Calculated properties

We ran DFT-HSE06 on TlAuBr6 in P-1 and found that its calculated band gap energy Eg of the free-standing monolayer is 2.24 eV.
We ran DFT-r2SCAN on the ThCu₂Ba₂S₅(001) surface in C2/m (Cu-terminated, with BaS beneath, from the bulk band edges) and found that its IP is 3.96 eV.
We ran DFT-r2SCAN on the YGe(001) surface in I4₁/amd (Y-terminated, with Ge beneath) and found that its out-of-plane displacement of outer yttrium atoms (positive away from the slab centre) is -0.08 angstrom.
We ran r2SCAN with HSE06 band edges on Ga_Al in Al₃GaN₄ in Cm (2a (0.75, 0, 0.08), allowed μi giving the lowest defect ΔHf) and found that its defect formation energy with EF halfway between the VBM and CBM is 0.07 eV.